r2SCAN run on Zr6P2N (space group C2/m) finished: Zr 4d projected DOS at the Fermi level (states/eV per Zr atom) = 0.71, P 3p projected DOS at the Fermi level (states/eV per P atom) = 0.058, N 2p projected DOS at the Fermi level (states/eV per N atom) = 0.062
r2SCAN run on tetragonal VFeRh4Zn2 intermetallic (space group P4/mmm) finished: imaginary part of the dielectric constant due to interband transitions at 3 eV = 24, imaginary part of the dielectric constant due to interband transitions at 5 eV = 7.0
r2SCAN run on rhombohedral MgScAlO4 (magnesium scandium aluminum oxide) (space group R3m) finished: volume = 10.8 Å³/atom
r2SCAN run on monoclinic MgAu2Ge (magnesium gold germanide) (space group P21/m) finished: reflectance dip wavelength = 670 nm, reflectivity at the dip wavelength = 63 %
r2SCAN run on orthorhombic KLiTiO3 (potassium lithium titanium oxide) (space group Cmcm) finished: stiffness coefficient c44 = 28.1 GPa, stiffness coefficient c55 = 0.1 GPa, stiffness coefficient c66 = 27.8 GPa
r2SCAN+U run on monoclinic CuMn2O5 (copper manganese oxide) (space group Cc) finished: normalized volume derivative of the magnetic moment, (V/M)(dM/dV) = 0.80, K = 188 GPa
r2SCAN+U shifted to the HSE06 gap run on monoclinic FePO4 (space group P21/c) finished: direct optical absorption onset E_onset at 1 μm⁻¹ = 4.19 eV, theoretical optical absorption onset relative to E_g = 0.04 eV, direct optical absorption onset E_onset at 10 μm⁻¹ = 4.24 eV, α_direct at λ = 589 nm = 0.00 per μm, ideal solar cell efficiency for a 0.5 μm thick absorber with direct absorption only = 0.0 %
r2SCAN shifted to the HSE06 gap run on Na3Fe2Se4 (space group Pnma) finished: theoretical optical absorption onset relative to E_g = 0.04 eV, direct optical absorption onset E_onset at 10 μm⁻¹ = 2.50 eV, α_direct at λ = 589 nm = 0.00 per μm, ideal solar cell efficiency for a 0.5 μm thick absorber with direct absorption only = 14.9 %